First-principles data

N vacancy near the interface of Si₃N₄ on polar GaN surfaces, 5.3 Å deep in a-Si₃N₄ on N-face GaN (0001̄), interface 2, 3 Si neighbours by HISS (remark: one site in one model; includes a wider rearrangement of the stack; the defect moves or rebonds away from this site; not converged with the cell's size; the same calculation in HSE06 missed its lab check) → (+3/+1) charge transition level above the VBM of GaN 1.89 eV
wurtzite indium nitride (P6₃mc, hexagonal), N vacancy, q = +3, defect density 1×10²⁰ cm⁻³, RTA at 300 K, without phonon-carrier scattering by PBEsol (partly with r2SCAN force constants) + T-matrix and Boltzmann transport (remark: the same calculation in r2SCAN missed its lab check on dopants that give free carriers; the defect's scattering is probably a little low; the host's gap nearly or wholly closes in this functional; a lower structure may have been missed; this charge state may not be the stable one) → frequency below which phonons carry 50% of the heat 1.5 THz, mean free path below which phonons carry 50% of the heat 120 nm
gas-phase dissociative ionization e⁻ + tBu-dad → (CH3)3CNCHCHN + tBu⁺ + 2 e⁻, parent molecule: 1,4-di-tert-butyl-1,4-diazabutadiene by r2SCAN-D4//ωB97X-D3(BJ) → thermodynamic threshold energy at 0 K 9.57 eV
the reaction cyclo[C(CH3)(SiI3)CHCHCHCH]* → cyclo[C(CH3)(SiI2)CHCHCHCH]* + I* on Si-terminated PtSi(011) (axes b < a < c) by rev-vdW-DF2 (remark: this method missed its lab check) → activation energy from the adsorbed reactant 0.54 eV, transition-state energy referenced to the vapour-phase reactant -1.35 eV
amorphous Ga-Zn-O with Ga:Zn = 1:1, O atom (bonded to 4 Zn at 1.92 to 2.04 Å), quenched structure 2, no defects by HSE06 on r2SCAN geometries (remark: such values missed their lab check; a learned potential made the glass) → ¹⁷O quadrupolar coupling constant C_Q 3.17 MHz
a free-standing (110) film of 4 cation layers cut from rutile (P42/mnm) TiO2, in-plane lattice relaxed, with areas as cut, bare by one-shot HSE06 on r2SCAN+rVV10 orbitals and geometries (remark: this method missed its lab check; the k-mesh can miss a band edge) → IE from the bulk valence band edge (two-face mean) 8.15 eV
a-ZrSi, generated by the melt-quench method, ionic motion neglected by PBEsol + Kubo-Greenwood (remark: the same calculation in r2SCAN missed its lab check on glasses; a learned potential made the glass) → ρ0 199 μΩ·cm
In dangling bond with two P and one O back bonds near the interface between Al₂O₃ and In-terminated InP(001), 0.4 Å into the InP from interface 2, the lower cation-terminated (001) face of InP against Al2O3, total charge 0, reaction: In-H → bare In + H in a nearby bond by RPBE + transition-state theory with a kT/h prefactor (remark: one path at one site in one model; the bonds that change differ from those named; the products have a lower arrangement; not checked against measurements) → log10(k_rev/s⁻¹) with zero-point energy correction at 125 °C 2.1, log10(k_rev/s⁻¹) with zero-point energy correction at 400 °C 6.7
initially bare Cu(111), after adsorbing 13.7 O per nm², 0.66 nm² cell by r2SCAN+rVV10 (remark: a rebuilt layer, which a real surface needn't reach) → N_broken (back bonds, per cell) 36
Hf(MeCp)2Me(OMe) adsorbed on bare Mo(110), intact molecule, surface coverage 0.65 nm^-2 by r2SCAN+rVV10 (remark: partly dissociated, with a bond stretched by over 18%; at best metastable, as a reacted form is lower in r2SCAN+rVV10) → shortest adsorbate–surface Hf–Mo distance 3.02 Å, shortest adsorbate–surface C–Mo distance 2.33 Å, shortest adsorbate–surface O–Mo distance 2.16 Å, shortest adsorbate–surface H–Mo distance 1.96 Å, largest change in hafnium-carbon bond length on adsorption 0.487 Å, largest change in hafnium-oxygen bond length on adsorption 0.152 Å
the aqueous cleavage of the Si-Ge bond of Si(GeH3)2(OH)-GeH3 (a cluster model of SiGe) by water, 3 further explicit waters, in pure water, associative path by PBE0-D3(BJ)/SMD//B3LYP-D4 (remark: this method missed its lab check; in ωB97M-V/SMD it lies below a neighboring minimum, so is no barrier from that side) → free energy of TS1 (Si–O formation with H transfer) relative to the isolated reactants at 25 °C 76.3 kJ/mol, G_rel of the 4th TS (H transfer, 25 °C, zero at separated reactants) 64.4 kJ/mol
Ti₂InC (P6₃/mmc, hexagonal) by r2SCAN with spin–orbit coupling (remark: not checked against measurements) → EPC constant λ 0.135, electron–phonon transport coupling parameter λtr for current along a 0.158, transport electron-phonon coupling strength λtr for current along c 0.141, ω_log 30.9 meV